r2SCAN ΔSCF on r2SCAN+rVV10 geometries gives an O atom (in a molecule with no bond to the surface; bonded to C; accepting 2 H bonds from O) of intact adsorbed benzaldehyde on amorphous SiO2 with 4.1 OH per nm² (coverage 0.69 per nm²) (remark: its lab check passed, but had no case like this; one small patch, and a learned potential made the glass; the surface is metastable, as it has a lower form; at best metastable, as a reacted form is lower) a BE(O 1s) relative to E_vac of the surface prior to adsorption (single-line experimental calibration) of 538.03 eV, an O 1s chemical shift referenced to the substrate's own O 1s line of -0.18 eV, an O 1s core-level shift excluding final-state screening, relative to the same line of the substrate of 0.46 eV and a relaxation contribution to the O 1s chemical shift with respect to the substrate peak of -0.64 eV.
PBEsol ΔSCF on r2SCAN+rVV10 geometries predicts that a surface O atom (bonded to H and 2 Hf, and to Mo of the adsorbate; donating an H bond to O; 0.5 Å below the adsorbate-free surface's top heavy atom) beside the adsorbed product of the step Mo(CO)6 → Mo(CO)5* + CO on hydroxylated monoclinic HfO2(-111), with 2.3 terminal OH and 2.3 bridging OH per nm² (coverage 0.76 per nm²) (remark: its lab check passed, but had no case like this; the product may have lower forms) has a BE(O 1s) relative to E_vac of the surface prior to adsorption (single-line experimental calibration) of 536.56 eV and an O 1s chemical shift referenced to the substrate's own O 1s line of 1.21 eV.